Calculated properties

Co1 Pd2 (P63/mmc, no. 194) | r2SCAN | volume 13.9 Å³/atom
Nb6 O16 Sn1 (C2/c, no. 15) | r2SCAN | formation energy -2.77 eV/atom
La1 Sb1 Te1 (P4/nmm, no. 129), (001) surface plane | LDA | surface energy 0.45 J/m2
S2 Sc3 Si1 (Immm, no. 71) | RPBE (remark: −0.29 eV on another face) | adsorption energy of N by RPBE -0.66 eV
Nb2MoSiTe6 (Pnma) | HSE06 | computed least direct gap 0.80 eV | computed band gap with spin-orbit coupling 0.77 eV
Br1 Cd2 P1 S1 Se1 Zn2 (P2221, no. 17) | r2SCAN | formation energy -0.67 eV/atom
Cl2 In1 Tl1 (P4mm, no. 99), (111) surface plane | r2SCAN+rVV10 | surface energy 0.34 J/m2
Cl1 N1 Ta1 (R-3m, no. 166) | r2SCAN+rVV10 | volume 16.0 Å³/atom
Ca1 Cu9 In2 (P4/mbm, no. 127), (310) surface plane | r2SCAN | surface energy 1.32 J/m2
As7 Bi1 Cu24 S32 (P-42m, no. 111) | a learned potential, on a structure that the potential relaxed and DFT didn't | volume by a learned potential, on a structure that it relaxed and DFT didn't 18.26 Å³ per atom | formation energy by a learned potential, on a structure that it relaxed and DFT didn't -0.279 eV per atom | energy above rivals by a learned potential, on a structure that it relaxed and DFT didn't 17 meV per atom
Mo1 W3 (Fm-3m, no. 225), (331) surface plane | r2SCAN | work function 4.39 eV
Ta5Ge3B (P63/mcm), interstitial H | r2SCAN | binding energy of one added H atom -0.96 eV | volume that one added H atom takes up 3.8 Å³ | change of the cell's net moment with one H atom added 0.00 μB